AlOI [Pca21]; r2SCAN+rVV10; cell volume per atom: 22.6 Å³/atom
AlGeP [P3m1]; hybrid DFT (HSE06); calculated band gap: 1.28 eV